Within DFT (r2SCAN), an O vacancy with added H near the interface of amorphous Al2O3 on β-Ga2O3(-201) (6.0 Å into the β-Ga2O3 from interface 1) (remark: one site in one model; shallow levels aren't counted; the passivant doesn't stay bonded at the defect; its depth differs with its charge) is found to have a stable charge state at E$_F$ = VBM of β-Ga$_2$O$_3$ of 3 e and a stable defect charge with Fermi energy at the conduction band bottom of β-Ga$_2$O$_3$ of 1 e.
Within hybrid DFT (HSE06), an O vacancy with 2 N in place of 2 O beside it near the interface of amorphous SiO2 on β-Ga2O3(-201) (distance into β-Ga$_2$O$_3$ from interface 1: 1.0 Å) (remark: one site in one model; shallow levels aren't counted; probably a metastable form; a more oxidized form may be more stable) is found to have a stable charge state at E$_F$ = VBM of β-Ga$_2$O$_3$ of 4 e.